At the HSE06 level, In12Ga11Si2P23 (space group P3m1) shows a magnetic moment of 0.00 μB per atom.

According to r2SCAN+rVV10, HgMgTe4Zn2 (space group I-42m) has a magnetic moment of 0.00 μB per atom.

According to vdW-DF3-opt2, barium zirconium selenide (BaZrSe3) (space group Pnma) has a magnetic moment of 0.00 μB per atom.

According to r2SCAN, Cu2ThZn9 (space group I4_1/amd) has a magnetic moment of 0.00 μB per atom.